Calculated properties

| crystal | space group | case | theory | remark | result |
|---|---|---|---|---|---|
| wurtzite gallium(III) nitride | P6_3mc | iron-lithium pair (Fe_Ga–Li_i), charge 0, spin 2, about Cs symmetry, nucleus: Ga with 4 N at 1.91 to 1.96 Å, 3.06 Å from the atom with the most spin, mean of 2 alike | r2SCAN on HSE06 geometries | the isotropic part lacks core polarization; in a test radical the isotropic part was over 25% off the all-electron value | ⁶⁹Ga isotropic hyperfine coupling 10.5 MHz; anisotropic part (A∥ − a_iso)/2 of the ⁶⁹Ga hyperfine interaction 0.76 MHz |
| diamond (carbon) | - | substitutional tungsten dopant, charge +1, spin 1/2, about D2d symmetry, nucleus: W with 12 C at 1.86 to 2.60 Å, part of the defect and with the most spin | PBEsol on HSE06 geometries | transition-metal guests' couplings missed their lab check; the orbital term is left out, and may be large; the isotropic part lacks core polarization | axial hyperfine parameter b for ¹⁸³W (with A∥ = a + 2b) -29.0 MHz |
| (0001) face of beta-Si3N4 carrying 6.0 NH2 sites and 6.0 NH sites per nm² | - | band of the rock of CH3 bonded to C (mixed with the rock of CH3 bonded to N; the higher in wavenumber of 2 such; 2 modes per cell) at the reacting site before the step N-Hf(NH2)(NEtMe)2* + NH3 → N-Hf(NH2)2(NEtMe)* + HNEtMe (earlier: Hf(NEtMe)4 binds at N-H and loses NEtMe as HNEtMe, then NH3 replaces the grafted group's NEtMe with NH2, releasing HNEtMe), lateral cell size 1.5 nm² | r2SCAN+rVV10 | not checked against measurements | IR band intensity per simulation cell (electric field along the surface normal) 0.7 km/mol |
| Ga vacancy near the Al2SiO5/GaN(0001) interface | - | 6.1 Å into GaN from interface 1, Ga-face GaN (0001) / Al2SiO5, 4-fold N coordination | HSE06 | one site in one model; the defect moves or rebonds away from this site; not converged with the cell's size; an unsure charge correction; this method missed its lab check | U_eff = E(q+1) + E(q−1) − 2E(q) at q = +3 0.65 eV |
| h-boron nitride | P6_3/mmc | aluminum-oxygen pair (Al_B–O_N), at the measured lattice, charge +1, atom: N with 2 B at 1.40 to 1.42 Å and 1 Al at 1.74 Å, 1.7 Å from the defect | HSE06 ΔSCF on r2SCAN geometries | such values missed their lab check | N 1s core-level shift relative to the perfect crystal -0.28 eV |
| Pca2_1 ZrO2 (011) slab in vacuum (8 cation layers) | - | top and bottom surfaces each with 3 adsorbed H2O per 38 Å² cell, polar direction c | PBEsol on r2SCAN+rVV10 geometries | the same calculation in r2SCAN+rVV10 missed its lab check; includes the effect of the field from its faces' net charge; the bare film is only metastable | adsorption energy per H2O relative to the bare film (negative if favorable) -1.305 eV |
| SiHBr2 adsorbed on the Si-terminated Mo5Si3(110) surface | - | - | optB88-vdW//rev-vdW-DF2 | the same calculation in rev-vdW-DF2 missed its lab check | formation energy taking HBr(g), SiH4(g) and H2(g) as reference states -3.28 eV |
| iridium dioxide | P4_2/mnm | lanthanum diffusing by the vacancy mechanism, occupying the Ir lattice site, associated with a missing Ir atom | r2SCAN | not checked against measurements; a structure wasn't relaxed in its final electronic state; activation energies built on it missed their lab check | energy barrier for migration parallel to [001] 4.81 eV; upper limit on the migration energy for diffusion in all three dimensions 5.01 eV; energy of the highest solute–vacancy exchange transition state above the lowest-energy solute–vacancy pair 2.43 eV |
| H2 adsorbed on the Mo(321) surface precovered with 6.3 × 10^14 I atoms/cm² | - | simulation cell of 1.11 nm² in the surface plane | RPBE//rev-vdW-DF2 | the same calculation in rev-vdW-DF2 missed its lab check on clean surfaces; an adsorbed state may be short-lived; it may split as it lands; it binds differently on the clean surface | ΔE_ads relative to the clean surface (positive = weaker adsorption) 0.28 eV |
| Si on Ga's site with added H near the interface of Al2O3 on GaN(0001) | - | 6.1 Å into the GaN from interface 1, the Ga face, (0001), of GaN against Al2O3 | HSE06 | one site in one model | integrated spin density in charge state 0 0.00 Bohr magnetons |
| interstitial O in amorphous In-Zn oxide (In:Zn = 2:1) | - | at a site where it rests at charge 0 as a peroxide ion, with O bonded to In at 2.21 Å, In at 2.37 Å, and O bonded to In at 2.18 Å, In at 2.18 Å | HSE06 | a learned potential made the glass; not checked against measurements, and a related check on crystals missed; a single hole may be bound too weakly; one site in one model; includes a lasting rearrangement of the glass | effective two-electron correlation energy (U_eff) -1.55 eV |
| La2O3(0001) (hexagonal phase, clean surface) | - | C atom (bonded to 3 H and N; one of 2 alike) of intact adsorbed SiMe3(NMe2), coverage 0.83 × 10¹⁴ cm⁻² | PBEsol ΔSCF on r2SCAN+rVV10 geometries | its lab check passed, but had no case like this; a little less sure, as it converged slowly | C 1s core-level binding energy (CLBE, from the surface's pre-adsorption vacuum level, aligned to one measured peak) 290.37 eV |
| amorphous SiO2 surface bearing 4.1 OH per square nanometre | - | etch step (*O)3SiF + HF(g) + NH3(g) → (*O)2SiF2 + *OH + NH3(g) (HF breaking the Si-O back bond, with NH3 as the proton's relay), initial Si site coordination: 1 F at 1.59 Å + 3 O at 1.60/1.63/1.63 Å, A_cell = 1.45 nm² | ωB97M-V//r2SCAN+rVV10 with a CCSD(T) cluster correction | r2SCAN+rVV10 missed its lab check on barriers; one patch of a glass that a learned potential made; one site of one small amorphous model; the reference surface relaxed to a lower form; the surface is metastable, as it has a lower form | barrier height measured from the adsorbed state 0.54 eV; transition-state energy relative to the separated reactants -0.87 eV; reverse reaction barrier with the products still adsorbed 0.81 eV |
| w-aluminum nitride | - | beryllium-vacancy pair (Be_Al–V_Al), charge -1, spin 3/2, about Cs symmetry, nucleus: Al with 4 N at 1.87 to 1.91 Å, 1.87 Å from the atom with the most spin, mean of 2 alike | PBEsol on HSE06 geometries | a state with opposed spins is lower; the ground state is unsure; the isotropic part lacks core polarization | ²⁷Al isotropic hyperfine coupling constant -8.63 MHz; axial part b of the aluminum-27 hyperfine interaction (A∥ = A_iso + 2b) 0.32 MHz |
| Sr and Hf co-doped wurtzite AlN (12.5% and 12.5% of cation sites, respectively) | - | zero pressure, one Al36Sr6Hf6N48 SQS, single-domain state | r2SCAN+rVV10 | not checked against measurements | elastic stiffness constant C11 281 GPa; elastic stiffness constant C12 128 GPa; elastic stiffness constant C13 108 GPa; elastic stiffness constant C33 262 GPa; elastic stiffness constant C44 82 GPa |
| oxidative attack of H2O2 on the Ge–Si bond of the Ge(SiH3)(OH)2–SiH3 cluster model of SiGe in water | - | 6 additional explicit water molecules, 1 M etchant, stepwise oxidation | r2SCAN-D4/SMD//B3LYP-D4 | this method missed its lab check; the change with temperature is unreliable; ωB97M-V's barriers for Ge and SiGe are far above those from measured etch rates | lg(k/s⁻¹) per bond from Eyring theory at 80 °C and c(etchant) = 1 mol/L 1.5 |
| the gas-phase protolysis AlH(CH3)F + HF → AlHF2 + CH4 | - | - | PW6B95-D3(BJ)//ωB97X-D3(BJ) | - | Δ_rH(298 K) -183.8 kJ/mol |
| alpha-aluminium oxide | R-3c | rhenium substitutional on aluminum, total magnetic moment 0 μB for q = +4 and 1 μB for q = +3 | HSE06 | an unsure charge correction | mass-weighted lattice relaxation ΔQ between the +4 and +3 charge states 1.19 amu^½ Å; max. atomic displacement, +4/+3 0.11 Å |
| Ga dangling bond back-bonded to three N atoms near the interface of SiO2 on the polar faces of GaN | - | 0.7 Å into the GaN from interface 1, the Ga face, (0001), of GaN against SiO2, total charge 0, reaction: Ga• + NH3 → Ga-NH2 + H | LC-ωPBE | one path at one site in one model; the dangling bond's spin starts on another atom; the released atom ends up bonded, not free; only one step of a longer route, starting from an intermediate; not checked against measurements | IS energy referenced to the separated reactants, neutral dangling bond and gas-phase NH3 -1.38 eV; apparent activation energy relative to the separated neutral dangling bond and gas-phase NH3 0.13 eV; FS energy referenced to the separated reactants, neutral dangling bond and gas-phase NH3 -0.25 eV |
| Ge4SeS3 | P-1 | Er on Ge's site, an ordered alloy, on the 2i site with 3 S neighbours at a mean 2.44 Å | DD-RSH-CAM | a further charge may be stable; this method missed its lab check | q_max (stable charge states) 1 e; lowest charge state that is stable 0.00 e |
| reaction AlCl* → Al* + Cl* on Al/Rh-terminated RhAl(110) precovered with 8.9 O per nm² | - | simulation cell of 1.01 nm² in the surface plane | harmonic transition-state theory on rev-vdW-DF2 | this method missed its lab check on clean surfaces' barriers; the saddle has no imaginary mode on a rigid slab; the surface itself rearranges; the layer rearranges into a higher form than its reference, and a lower one may exist; may include a further rebuilding of the surface; any barrier to entering the layer is left out | log10 of the reactive uptake coefficient at 300 °C, excluding site blocking by the layer 0.0 |
| amorphous In-Ga oxide (In:Ga = 1:2) | - | In atom (neighbours O at 2.13, 2.13, 2.14, 2.20, 2.21 and 2.31 Å; nearest metal Ga at 3.00 Å; 5.85 Å from the defect) at an O vacancy holding one H (charge 0; as H on metal; the missing O was bonded to 1 In and 2 Ga; nearest metals Ga at 1.8 Å, Ga at 1.9 Å, In at 2.5 Å, In at 3.3 Å and Ga at 3.4 Å) | LAK on r2SCAN geometries | not checked against measurements; a learned potential made the glass; the isotropic part lacks core polarization; this form is never the stable one in HSE06 | a_iso(¹¹⁵In) 55.6 MHz; ¹¹⁵In HFCC (smallest-magnitude principal component) 52.4 MHz; second-strongest principal hyperfine coupling to the indium-115 nucleus 52.9 MHz; ¹¹⁵In hyperfine coupling tensor principal component (largest in magnitude) 61.3 MHz |
| Pca2_1 HfO2 (111) slab in vacuum (10 cation layers) | - | polar along c, each face carrying 4 H2O per 45 Å² cell, with 1 H⁺ fewer on the positive face and 1 more on the negative face | r2SCAN on r2SCAN+rVV10 geometries | not checked against measurements | E_surf (mean of both faces, relative to the crystal and free H2O at 0 K) -0.33 J m⁻²; relative energy (references: bulk monoclinic P21/c and free H2O, 0 K) 15.4 meV per cation; E(parent bulk) − E(monoclinic P21/c bulk) 61.7 meV per cation; ΔE per cell for H2O uptake by the bare film (ΔE < 0 is favorable) -11.285 eV |
| B1 magnesia | - | sulfur interstitial defect, ground-state configuration along the migration path | PBEsol | a rival form or path lies close; not checked against measurements | algebraically smallest eigenvalue of P_ij, the elastic dipole tensor, in the +2 charge state with E_F at the valence-band edge (positive if the crystal expands) 17.8 eV; intermediate principal double-force moment of the defect (elastic dipole, positive = expansive), charge +2, Fermi level at the top of the valence band 32.1 eV; most positive principal value of the elastic dipole tensor for charge state +2, Fermi level pinned at the VBM (positive for an expansive defect) 38.3 eV |
| NiF2* dissociation to NiF* and F* on NiSi(010) with mixed Ni/Si termination (indexed with b < a < c) | - | - | harmonic transition-state theory on rev-vdW-DF2 | this method missed its lab check on barriers | log10 k_f(200 °C) in s⁻¹ 11.9; log10 k_f(300 °C) in s⁻¹ 12.0; log10 k_f(400 °C) in s⁻¹ 12.1; log10 of the site-normalized backward rate constant in s⁻¹ at unit coverages, 300 °C -1.3 |
| β-ZrF4 (100) facet | - | ligand transfer F* + SiCl4 → Cl* + SiFCl3, which hands Cl to a top Zr atom (originally bonded to 6 F; already with 1 Cl in place of as many F), lateral cell area of 1.54 nm² | RPBE//r2SCAN+rVV10 | not checked against measurements | ΔE_ads before reaction (negative if bound) 0.67 eV; reaction energy ΔE = E(separated products) − E(separated reactants) 0.47 eV; energy of the adsorbed product state with respect to the separated reactants 0.94 eV; energy change on desorption of the gaseous product -0.48 eV |
| gas-phase dissociation Nb(tBu)Cl4 → Nb(tBu)Cl3 + Cl | - | - | PBE0-D3(BJ)//ωB97X-D3(BJ) | not checked against measurements | D_0 2.88 eV |
| amorphous multicomponent oxide with In, Ga and Zn cations in a mole ratio of 2:1:1 | - | O atom (bonded to 2 In, 1 Ga and 1 Zn; 2.87 Å from the defect) at an O vacancy holding one H (charge -1; as H on metal; the missing O was bonded to 3 In and 1 Zn; nearest metals In at 1.8 Å, In at 2.1 Å, Zn at 2.2 Å, In at 2.3 Å and Ga at 3.2 Å) | LAK on r2SCAN geometries | such values missed their lab check; a learned potential made the glass; it may ionize in a larger cell; metals trap two of the electrons, and in HSE06 such forms are almost never as stable as charge +1 | ¹⁷O quadrupole coupling constant (C_Q) -3.36 MHz |
| gas-phase reaction Co(OAc)3 → Co(OAc)2 + OAc | - | - | a collision-limit estimate on CCSD(T)//PBE0-D3(BJ) | not checked against measurements; the program warned about an electronic state | upper-limit estimate of log10(k_∞ / s⁻¹) at T = 200 °C -4.1; upper-limit estimate of log10(k_∞ / s⁻¹) at T = 300 °C 0.4; upper-limit estimate of log10(k_∞ / s⁻¹) at T = 400 °C 3.5 |
| hafnon (hafnium orthosilicate) | - | manganese substitutional on hafnium, charge +2, spin 5/2, about Cs symmetry, nucleus: Si with 4 O at 1.60 to 1.64 Å, 3.51 Å from the atom with the most spin | DD-PBE0 on HSE06 geometries | the isotropic part lacks core polarization | Si-29 contact hyperfine constant 9.50 MHz; axial spin-dipolar term b of the ²⁹Si A-tensor (A∥ = a_iso + 2b) 0.35 MHz |
| dimerized (100) surface of Si0.5Ge0.5 with (2×1) periodicity and one chlorine atom adsorbed on each dimer atom | - | C atom (in C5H5; bonded to 2 H and 2 C) of reacted MgCp2 (turned into C10H10ClMg (with Cl from the slab, on Cl and Si)), coverage 0.82 × 10¹⁴ cm⁻² | PBEsol ΔSCF on r2SCAN+rVV10 geometries | not checked against measurements; one random arrangement of the alloy; other products may be lower | C 1s binding energy shift relative to C bonded to H, 2 C and Mg in gas-phase MgCp2 0.16 eV |
| a bilayer of α-In2Se3-type In2S3 (fourfold side down) on α-In2Se3-type In2S3 (fourfold side up) sliding from AcBbA BcCaB to AcBbA CaAbC stacking | - | under a vertical pressure of 1 GPa, sites lettered from the bottom, anions in capitals | LDA | not checked against measurements; a layer's own planes slip at some shifts, so it may keep its form only by symmetry; a change to the β form may be easier than sliding | sliding energy barrier 32.49 meV per unit cell; areal sliding energy barrier 2.565 meV/Å² |